When a (10-1)-oriented surface of Cu3Mo2O9 (P-1) is calculated with r²SCAN, the surface energy per unit area is 0.61 J/m².
When a (001)-oriented surface of Ca2CuAg (Amm2) is calculated with GGA-PBEsol, the surface energy per unit area is 0.55 J/m².
We ran r²SCAN on the (001) surface of NaCu3Sb2 (C2/m) and found that its surface energy per unit area is 0.30 J/m².
We ran r²SCAN on a (4-1-32)-oriented surface of Ba12CaAu7 (R-3) and found that its surface energy per unit area is 0.36 J/m².
When a (11-22)-oriented surface of Hf2Ti3Ge3 (P63/mcm) is calculated with r²SCAN (remark: perhaps lowered by a distortion), the surface energy per unit area is 1.68 J/m².
We ran r²SCAN on the (11-23) surface of CaAgP (P63/mmc) and found that its surface energy per unit area is 0.91 J/m².
When a (10-11)-oriented surface of Sr2Rh3Ge (R-3m) is calculated with r²SCAN, the surface energy per unit area is 0.96 J/m².
When a (111)-oriented surface of Zr8C2O (C2/m) is calculated with r²SCAN, the surface energy per unit area is 1.86 J/m².